Simulation summary

single F atom inserted into amorphous Ta₃₆Si₁₄N₅₀, in one cell, at the highest saddle of the easiest endless path, with nearby atoms Si 1.88, Ta 2.07, Si 2.16 Å away by r2SCAN meta-GGA (remark: a learned potential made the glass; no mode is imaginary here, as the unstable one also moves the host) → fluorine vibrational wavenumber in the fixed host (lowest of three modes) 81 cm-1, F vibrational frequency (host atoms fixed, middle of three modes) 407 cm-1, vibrational frequency ν_max of F (highest of 3 modes, fixed host) 553 cm-1
the transition state for diffusion of F into the Al/Sc-terminated Al3Sc(111) surface, 1.1 F atoms/nm², between its most stable site up to 2.15 Å deep and that 2.15 to 4.3 Å deep by rev-vdW-DF2 → lower transverse-mode frequency of fluorine in the rigid-lattice approximation 267 cm-1, upper transverse-mode frequency of fluorine in the rigid-lattice approximation 351 cm-1
atomic F on the Al-terminated θ-CuAl2(001) surface, 4 F* per cell, areal density 5.5 nm⁻², weakest-binding F at its minimum-energy site, other F* staying adsorbed by rev-vdW-DF2 → ν_min(F) (lowest of 3 modes, fixed host) 78 cm-1, middle of the three vibrational frequencies of F (host atoms fixed) 143 cm-1, vibrational wavenumber of F in the frozen host (highest of its three modes) 573 cm-1
F at a subsurface interstitial site of Si-terminated C54-TiSi₂(111), axes a < b < c, the most weakly bound atom of an adsorbed layer of 10.3 F atoms/nm² (7 per cell), with the others left on the surface, most stable site 2.15 to 4.3 Å deep by rev-vdW-DF2 (remark: the clean surface is partly reconstructed; the layer reconstructs the surface, and other reconstructions may be lower; metastable, as a structure with a displaced host atom lies lower) → ν_min(F) (lowest of 3 modes, fixed host) 239 cm-1, middle of the three vibrational frequencies of F (host atoms fixed) 292 cm-1, vibrational wavenumber of F in the frozen host (highest of its three modes) 423 cm-1
subsurface F_i in Ir(111), 1.7 × 10¹⁴ F atoms/cm², most stable position in the 2.15–4.3 Å depth range by rev-vdW-DF2 → ν_min(F) (lowest of 3 modes, fixed host) 421 cm-1, middle of the three vibrational frequencies of F (host atoms fixed) 423 cm-1, vibrational wavenumber of F in the frozen host (highest of its three modes) 521 cm-1
subsurface F_i in W(110), 1.8 × 10¹⁴ F atoms/cm², most stable position in the 2.15–4.3 Å depth range by rev-vdW-DF2 → ν_min(F) (lowest of 3 modes, fixed host) 401 cm-1, middle of the three vibrational frequencies of F (host atoms fixed) 561 cm-1, vibrational wavenumber of F in the frozen host (highest of its three modes) 567 cm-1